Computed values

MoV$_{2}$ [I4/mmm] by hybrid DFT (HSE06) => density of states within about 0.2 eV of the Fermi energy 0.988 states/eV per atom, average electron speed at the Fermi level 4.780 10⁵ m/s
La$_{2}$MgO$_{6}$Si [I4/m], under biaxial strain of -1.2% in the (001) plane by mBEEF => total energy per atom referenced to zero strain 3.718 meV per atom, mean in-plane stress σ$_{∥}$ (positive = tensile) -4.234 GPa
half-Heusler BiHfRh by rSCAN => effective mass of electrons 0.19 m_e
K$_{2}$Li$_{2}$MgTe$_{4}$Zn [Cm] by LAK (remark: doubtful: it includes the strain energy of another functional's geometry) => ΔH$_{mix}$ relative to KLiZnTe$_{2}$ (P3m1) and KLiMgTe$_{2}$ (P3m1) 1.536 meV per atom
Ca$_{4}$MgSe$_{5}$ [R$\bar{3}$m] by DFT (r2SCAN) => effective mass of electrons 0.44 m_e
Si2N2O [Cmc21] by DFT (r2SCAN) => maximum first-shell O–neighbour separation r$_{max}$ 1.625 Å
ScCoAl5 [P4/mmm] by r²SCAN-L => E$_{form}$ -0.5 eV atom⁻¹
As$_{4}$BrKO$_{6}$ [P6/mmm] by r²SCAN0 => calculated electronic band gap 5.3 eV
RuV$_{5}$ [Cmmm], under biaxial strain of +0.75% in the (100) plane by DFT (r2SCAN) (remark: without LO-TO splitting) => ω$_{max}$(Γ) 301 cm^-1
TiZnIn2 [P4/mmm] by AM05 => density of states within about 0.2 eV of the Fermi energy 0.340 states/eV per atom, average electron speed at the Fermi level 5.797 10⁵ m/s
CaSnF6 [Fm-3m] by MS1 => E$_{form}$ -3.1 eV atom⁻¹
AlGa$_{4}$InSb$_{6}$ [P3m1], -3% strain applied along the [11$\bar{2}$0] axis by MACE-MPA-0 (machine-learned potential) (remark: without LO-TO splitting) => ω$_{max}$(Γ) 285 cm^-1
Mg2ZrS3O [Cm] by DFT (LDA) (remark: doubtful: the cell and its end members may not have kept one structure) => ΔH$_{mix}$ relative to Mg$_{2}$ZrO$_{4}$ (C2/m) and Mg$_{2}$ZrS$_{4}$ (C2/m) 69.99 meV per atom
tiemannite (mercuric selenide), under biaxial strain of -1% in the (110) plane by PBEsol+D3 => calculated electronic band gap 0.0 eV; vs expt.: unstrained HgSe (F-43m): band gap 0.0 eV (zero-gap material)
CdPbSe$_{4}$Sn$_{2}$ [P2/m], under biaxial strain of -0.8% in the (001) plane by HISS => calculated electronic band gap 0.0 eV
Al$_{3}$As$_{2}$GaP$_{2}$ [Pmm2], under 1.5 GPa by DFT (r2SCAN) => calculated electronic band gap 1.7 eV
CaGa$_{2}$PbPd [I4mm] by hybrid DFT (HSE06) (remark: without LO-TO splitting) => ω$_{max}$(Γ) 180 cm^-1
CuLa$_{2}$NZn [P4/mmm] by PET-OMat-S (machine-learned potential) => E$_{form}$ -0.5 eV atom⁻¹
CuO$_{3}$Ru [Pmmm] by DFT (PBEsol) => density of states within about 0.2 eV of the Fermi energy 0.602 states/eV per atom
AuLaYZn [P4mm] by N12 => density of states within about 0.2 eV of the Fermi energy 0.884 states/eV per atom, average electron speed at the Fermi level 2.968 10⁵ m/s, modulus of rigidity (Hill average) 30.81 GPa, Young's modulus E in the Hill approximation 79.93 GPa, elastic stiffness c11 95.52 GPa, elastic stiffness c12 51.13 GPa
Ti6Ga2O [P-3m1] by HISS => volume 14 A^3/atom
Ba$_{2}$SSe [P4/mmm] by DFT (r2SCAN) => volume 35 A^3/atom
BTaW [Cmcm] by PET-MAD-S 1.6 (machine-learned potential) => lowest q = 0 optical phonon frequency ν$_{opt}$ (minus sign if imaginary) 115.2 cm^-1
Sb2S3 [P21/c], -1.6% biaxial strain in the (010) plane by rVV10 => calculated smallest direct gap 1.247 eV; vs expt.: unstrained Sb2S3 (Pnma): smallest direct gap 1.72 eV (single crystal, direct, optical absorption)
CGaNSi [P3m1] by DFT (PBEsol) => modulus of rigidity (Hill average) 143.0 GPa, Young's modulus E in the Hill approximation 348.3 GPa, elastic stiffness c11 417.9 GPa, elastic stiffness c12 115.2 GPa, elastic stiffness c13 74.71 GPa
TaP2 [Immm] by WC => density of states within about 0.2 eV of the Fermi energy 0.123 states/eV per atom
AuLa$_{3}$N$_{3}$ [P4/mmm] by DFT (r2SCAN) => ab-plane electron-phonon resistivity at 300 K 20.17 micro-ohm cm, ρ$_{ph}$(300 K) along c 60.58 micro-ohm cm, electron-phonon coupling constant λ 0.209, electron mean free path at 300 K 11.10 nm
Nb$_{5}$Ta [Cmmm] by DFT (LDA) => volume 17 A^3/atom
Sc2O2S [P-3m1], on the lattice of Sc2O2Se by DFT (PBEsol) => calculated smallest direct gap 2.666 eV
Ca$_{4}$N$_{6}$NbTa [C2] by DFT (PBEsol) => volume 15 A^3/atom
F$_{5}$KNa$_{4}$ [R$\bar{3}$m] by DFT (PBEsol) => static ε$_{r}$ 6
MgScZn4 [Pmmm] by DFT (r2SCAN) => E$_{form}$ -0.3 eV atom⁻¹